Computed values

[r2SCAN0] HfMoO4 in No. 65: formation enthalpy = -2.92 eV/atom
[r²SCAN] CaIrF6 in No. 148: formation enthalpy = -2.64 eV/atom
[HSE06+D3] chalcopyrite AgGaS2 in No. 122: formation enthalpy = -0.63 eV/atom [observed: formation enthalpy = -302.8 kJ/mol (298 K, EMF)]
[r²SCAN] Ba2SrIr in No. 71: formation enthalpy = -0.21 eV/atom
[r²SCAN] Sc4Ni3Si in No. 38: formation enthalpy = -0.54 eV/atom
[r²SCAN] Nb3SiC in No. 63: formation enthalpy = -0.71 eV/atom
[PBEsol] ScZr2N in No. 65: formation enthalpy = -0.99 eV/atom
[r²SCAN] Ba5Ru2O9(O2) in No. 15: formation enthalpy = -2.27 eV/atom
[r²SCAN] MgNi4As2 in No. 136: formation enthalpy = -0.32 eV/atom
[r²SCAN] Na2IrF6 in No. 162: formation enthalpy = -2.33 eV/atom
[HSE06] SrZn2N2 in No. 164: formation enthalpy = -0.29 eV/atom
[r²SCAN] Sr2Ga3 in No. 71: formation enthalpy = -0.43 eV/atom
[HSE06] Li4Fe3GaO8 in No. 166: formation enthalpy = -1.93 eV/atom
[r²SCAN] Li2SrCl4 in No. 122: formation enthalpy = -2.37 eV/atom
[r2SCAN+rVV10] Ti2Ni2In in No. 136: formation enthalpy = -0.45 eV/atom
[HSE06+D3] LiV(PO4)F in No. 2: formation enthalpy = -2.72 eV/atom
[r²SCAN] LaAsTe3 in Pna21: formation enthalpy = -0.89 eV/atom
[r²SCAN] Nb2PdSe6 in No. 12: formation enthalpy = -0.81 eV/atom
[r²SCAN] ZrAl2Ge in No. 119: formation enthalpy = -0.45 eV/atom
[r2SCAN+U] GeMoO4 in I41md: formation enthalpy = -1.95 eV/atom
[r²SCAN] MgGa2HfN4 in No. 121: formation enthalpy = -0.99 eV/atom
[r²SCAN] Ti2MoIr in No. 225: formation enthalpy = -0.68 eV/atom
[r²SCAN] PrSi in Pnma: formation enthalpy = -0.81 eV/atom
[r²SCAN] PN2H in No. 19: formation enthalpy = -0.48 eV/atom
[r2SCAN+rVV10] La4BiTe3 in No. 139: formation enthalpy = -1.72 eV/atom
[r²SCAN] GeSi2O6 in C2/c: formation enthalpy = -2.58 eV/atom
[r²SCAN] BaYTl2 in No. 123: formation enthalpy = -0.49 eV/atom
[r2SCAN+rVV10] CaSb2Te4 in No. 2: formation enthalpy = -0.61 eV/atom
[r²SCAN] BaFe2P2 in No. 139, NM calculation: formation enthalpy = -0.73 eV/atom
[r²SCAN] Sr2AlSbO6 in Fm-3m: formation enthalpy = -2.79 eV/atom
[r²SCAN] TiIrSb in No. 129: formation enthalpy = -0.54 eV/atom
[r²SCAN] Ti8C3N2 in No. 12: formation enthalpy = -1.18 eV/atom